DFT results

Calculations on a surface Zn atom (bonded to 4 O; 2.5 Å below the adsorbate-free surface's top heavy atom) beside intact adsorbed SiMe2(NMe2)2 on a-InGaZnO4 functionalized with OH at 6.9 groups/nm² (coverage 0.86 per nm²) with r2SCAN ΔSCF on r2SCAN+rVV10 geometries (remark: its lab check passed, but had no case like this; one small patch, and a learned potential made the glass; the surface is metastable, as it has a lower form; a bond of the surface opens) yield a Zn 2p3/2 BE shift from the substrate signal of -0.05 eV, a Zn 2p3/2 core-level shift excluding final-state screening, relative to the same line of the substrate of -0.23 eV and a ΔBE_final(Zn 2p3/2) vs. substrate peak of 0.18 eV. Calculations on the band of the rock of CH3 bonded to Si (the 3rd highest in wavenumber of 3 such; one mode per cell) at the reacting site after the step SiMe3(NMe2) → SiMe3* + NMe2* on bare AlN(10-10) (0.9 nm² cell) with r2SCAN+rVV10 (remark: the product may have lower forms) yield a contribution of the assigned motion to the band of 67 %. With HSE06-D3(BJ)//r2SCAN+rVV10, we obtain for the reaction Ga* + SiF4(g) → [1 Si in Ga's place, with 1 F adsorbed]* + GaF3(g) at a top Ga atom (originally bonded to 3 O) on clean β-Ga2O3(010) (1.37 nm² cell) (remark: not checked against measurements; the surface is metastable, as it has a lower form) a calculated reaction energy of the conversion reaction of 0.17 eV. With r2SCAN+rVV10, we obtain for an unsupported ultrathin film of rutile-phase TiO2 (P42/mnm) consisting of 4 cation planes parallel to (110) (2×1 cell, with 2 NH3 taken up on each face per 38 Å² cell) (remark: not checked against measurements; sensitive to the arrangement of H; the k-mesh can miss a band edge) an ionization energy averaged over both surfaces of 4.73 eV, an EA (average of both surfaces) of 2.28 eV and a calculated E_gap (counting any surface states) of 2.45 eV.